{"formula": "(001)-oriented SnHgAg2S4 surface", "sg": "I-42m", "xc": "r²SCAN+rVV10", "IP [eV]": 5.49}
{"formula": "HgGaF5", "sg": "C2/c", "xc": "DFT (r2SCAN)", "calculated minimum vertical gap between the valence and conduction bands [eV]": 2.97}
{"formula": "KGaV2O7", "sg": "P21/c", "xc": "r²SCAN+U", "formation energy [eV atom⁻¹]": -2.34}
{"formula": "zinc titanium nitride (ZnTiN2)", "sg": "P3m1", "case": "(01-12) slab", "xc": "DFT-PBEsol", "surface energy γ [J m⁻²]": 1.36}
{"formula": "ordered Sn0.5Ge0.5Te", "sg": "R3m", "xc": "hybrid DFT (HSE06)", "calculated minimum vertical gap between the valence and conduction bands [eV]": 0.66}
{"formula": "barium bismuthate (BaBiO3)", "sg": "Pm-3m", "xc": "DFT (r2SCAN)", "bulk modulus [GPa]": 122, "experiment": "BaBiO3 (C2/m): bulk modulus = 157 GPa (high-pressure X-ray diffraction)"}
{"formula": "NiAs-type magnesium telluride", "xc": "DD-r²SCANH with spin-orbit coupling", "DD-r²SCANH Eg(min. direct) − Eg(fundamental) [eV]": 1.43}
{"formula": "(011)-oriented AlYLiB6 surface", "sg": "Pmma", "xc": "DFT (r2SCAN)", "surface energy γ [J m⁻²]": 1.92}
{"formula": "(11-21)-oriented Ni3Ta2Si surface", "sg": "P63/mmc", "xc": "DFT (r2SCAN)", "surface energy γ [J m⁻²]": 2.78}
{"formula": "Sc5GeS4", "sg": "I4/m", "xc": "DFT (r2SCAN)", "bulk modulus [GPa]": 98}
{"formula": "AgZn3", "sg": "Pmmn", "case": "(201) surface", "xc": "DFT (r2SCAN)", "surface energy γ [J m⁻²]": 0.81}
{"formula": "ErGaO3", "sg": "P63cm", "xc": "hybrid DFT (HSE06)", "remark": "4f levels left out", "calculated energy band gap [eV]": 4.74}